Computed values

At the DFT-r2SCAN level, a Ga atom (bonded to 5 O; 3.36 Å from the defect) at interstitial H (charge -1; as H on metal; nearest metals Zn at 1.6 Å, In at 1.9 Å, In at 3.0 Å, Zn at 3.3 Å and Zn at 3.3 Å) in amorphous In-Ga-Zn oxide (In:Ga:Zn = 2:2:1) (remark: not checked against measurements; a learned potential made the glass; usually not the lowest form at this charge; includes a lasting rearrangement of the glass; without the cell's charged background, about 0.2 eV higher per unit of positive charge; with the core hole its sign may differ) shows a ΔEB(Ga 1s, initial state) with respect to the pristine-film Ga average of 0.27 eV and an initial-state ΔBE(Ga 1s) vs. the same atom without the defect of 0.06 eV. According to DFT-r2SCAN, a Ga atom (bonded to 5 O; 2.49 Å from the defect) at interstitial H (charge +1; as a hydroxyl; nearest metals Ga at 2.4 Å, Ga at 2.5 Å, Ga at 2.6 Å, Ga at 2.7 Å and Ga at 3.2 Å) in Ga2O3 with an amorphous structure (remark: not checked against measurements; a learned potential made the glass; without the cell's charged background, about 0.2 eV higher per unit of positive charge; with the core hole its sign may differ) has a ΔEB(Ga 1s, initial state) with respect to the pristine-film Ga average of 0.12 eV and an initial-state ΔBE(Ga 1s) vs. the same atom without the defect of 0.18 eV.